Calculated properties

SnSe, doped with 10^19.75 cm⁻³ Li, grown at 500 °C with anion share 1
functional: HSE (33% exact exchange) defect energies in mass action
remark: in holes, at the solubility limit
log10 doping limit (cm⁻³): 19.32

NaGaO2 (sodium gallium oxide) in R-3m
functional: GGA-PBEsol
hydrogenic donor binding energy: 47.70 meV
a_B* of a hydrogen-like donor: 14.2 angstrom
total (electronic + ionic) dielectric constant ε_0 for screening of a point charge: 10.6

MgMo2CN2 in P63/mmc, (0001) surface
functional: PET-MAD
machine learning force field (MLFF) energy of nondissociative CH4 adsorption at MLFF-relaxed geometries: -0.15 eV
CH4 dissociation final-state energy E_FS (adjacent fragments, ML potential energies and geometries): -1.09 eV

Li2ZrMoO6 (lithium zirconium molybdenum oxide) in R3
functional: r2SCAN+rVV10
formation energy from the elements: -2.69 eV/atom

TlHf2ZrS6 (thallium hafnium zirconium sulfide) in P-62m, (0001) face, alt. termination
functional: r²SCAN
surface energy γ: 0.14 J/m²

(CH3)2AsH on a Si–Ge dimer of Si(100) at −3% strain
functional: PySCF (PBE-D3)
molecular adsorption energy (positive if bound): 1.36 eV
hydrogen transfer barrier ΔE‡: 0.533 eV
BE of the dissociated adsorbate: 2.36 eV
exothermicity of the dissociation step: 1.00 eV

PbPtS3 in Pnma
functional: a learned potential, on slabs that it relaxed and DFT didn't
weighted surface energy ⟨γ⟩ from the Wulff construction (slabs optimised with an ML potential, not with DFT): 0.57 J/m²
surface area share of the dominant form in the equilibrium morphology (slabs relaxed by ML potential, not DFT): 42 %
Wulff shape flatness (MLIP-relaxed slabs, no DFT relaxation): 1.45
Wulff shape elongation (MLIP-relaxed slabs, no DFT relaxation): 1.68
Wulff shape sphericity (MLIP-relaxed slabs, no DFT relaxation): 0.84

TiNiGe (titanium nickel germanide) in Pnma
functional: BEEF-vdW
V/N: 14.1 Å^3/atom

cubic perovskite KMgH3
functional: HSE
calculated energy band gap: 3.56 eV

SrMnO3 in Pm-3m
functional: r2SCAN+U
formation energy from the elements: -2.51 eV/atom

B2 FeRh
functional: r²SCAN
formation energy from the elements: -0.23 eV/atom

ordered Cd0.6Zn0.4Cl2 in R-3m
functional: r²SCAN
calculated direct gap E_g^dir: 2.86 eV

KNO2 in P21/c
functional: r²SCAN
D_calc: 2.01 g/cm3
energy relative to competing phases: 16 meV atom⁻¹
cohesive energy: 3.81 eV/atom
experiment: KNO2 (phase not stated): density 1915 kg/m³ (298 K)

GaAsO4 in P21/c
functional: r2SCAN+rVV10
D_calc: 6.13 g/cm3
cohesive energy: 4.62 eV/atom
experiment: GaAsO4 (hexagonal, P3121): density 4.2 g/cm³

TlCuO (thallium copper oxide) in I-4m2
functional: r2SCAN+rVV10
D_calc: 8.63 g/cm3
energy relative to competing phases: 30 meV atom⁻¹
cohesive energy: 3.69 eV/atom

BP grown at 1100 °C (anion share 0.7) with Be at a doping level of 10^19.1 cm⁻³
functional: our DFT code (r2SCAN)
remark: in holes, at the solubility limit
log10 doping limit (cm⁻³): 18.62

La-Pd compound La3Pd4 in R-3, (11-20) face
functional: r2SCAN+rVV10
surface energy γ: 1.19 J/m²

W5Zn2C4 (tungsten zinc carbide) in R3m
functional: r²SCAN
V/N: 11.8 Å^3/atom

CaLaTeI3 in P21/m, (101) surface
functional: r2SCAN+rVV10
surface energy γ: 0.23 J/m²

La-Pr-Mg compound LaPrMg4 in F-43m
functional: r²SCAN
V/N: 27.8 Å^3/atom

SnClF3 in I4mm
functional: r2SCAN+rVV10
formation energy from the elements: -2.29 eV/atom

UAl2Si2 (uranium aluminum silicide) in Cmmm
functional: r²SCAN
largest site-resolved magnetic moment: 2.03 Bohr magnetons
net magnetization: 0.00 T
absolute spin polarisation at the Fermi level: 0.0 %
FM stabilisation energy against the most favourable competing order: -61 meV per magnetic atom

UFe2Si2 in I4/mmm
functional: r²SCAN
D_calc: 8.63 g/cm3
energy relative to competing phases: -49 meV atom⁻¹
cohesive energy: 5.25 eV/atom
electronic DOS g(E_F): 0.48 per eV per atom

Pd-Pb compound PdPb2 in I4/mcm, (110) face
functional: RPBE
DFT-RPBE adsorption energy E_ads of C: 3.99 eV
energy of adsorption of CH3 (GGA-RPBE): 1.39 eV
C adsorption energy minus CH3 adsorption energy (RPBE): 2.60 eV